Calculated properties

Crystal  Space group  Theory  G-modulus [GPa]  Modulus of elasticity [GPa]  expt.
rhombohedral B9C2N9  No. 160  PBEsol  398  891  -
Li3Lu3Te2O12  Ia-3d  r2SCAN  81  204  -
monoclinic Na2SeO3 (disodium selenite)  No. 14  r2SCAN+rVV10  25  62  -
rock salt lutetium monotelluride  No. 225  r2SCAN+rVV10  23  63  -
monoclinic SrFe2O4  No. 4  r2SCAN+U  31  80  -
cubic Co25Ni4  No. 217  r2SCAN  63  171  -
rhombohedral SrHf(BO3)2  No. 148  r2SCAN  51  132  -
monoclinic LaCuO3  No. 15  r2SCAN+U  23  63  -
L10 MnPd  P4/mmm  r2SCAN  74  188  -
orthorhombic CuPdPt2O7  No. 65  r2SCAN+U  26  73  -
monoclinic Na3LiBe2F8  No. 15  PBEsol  20  53  -
Sc4ZrN5  I4/m  r2SCAN  174  414  -
tetragonal FePt3Be2  No. 123  r2SCAN  109  280  -
cubic Cs3NaAg2Si3Te9  No. 198  r2SCAN+rVV10  4  11  -
MgBe3O4  P-43m  r2SCAN  103  262  -
MgAl3GeN5  Pmn21  r2SCAN  115  287  -
rhombohedral Rb4Cd7In3Sb13  No. 160  r2SCAN+rVV10  21  53  -
orthorhombic LaMg2NbN4  No. 62  r2SCAN  42  112  -
LiCaAlF6  P-31c  r2SCAN  39  100  Young's modulus 96 GPa (trigonal, 300 K)
trigonal MgTiCl6  No. 162  r2SCAN+rVV10  8  20  -
Mo2Si2O7  C2/m  r2SCAN+U  73  193  -
tetragonal CaN4  No. 127  r2SCAN  36  89  -
orthorhombic Ni3O4  No. 65  r2SCAN+U  88.7  226  -
orthorhombic InGe2As  No. 25  r2SCAN+rVV10  38  95  -
rhombohedral Hf3NH4  No. 166  PBEsol  60  162  -
cubic Ca2Pd6Al  No. 225  r2SCAN  18  50  -
tetragonal FeNiBe2  No. 123  r2SCAN  104  259  -
cubic CoPTe  No. 198  r2SCAN  105  247  -
tetragonal ZnGa2SnAs4  No. 121  r2SCAN+rVV10  41  103  -
monoclinic MgSiSe3  No. 8  r2SCAN  14  36  -
rhombohedral NiAu3O6  No. 166  r2SCAN+U  22  58  -
orthorhombic ScRhAl2  No. 63  PBEsol  44  118  -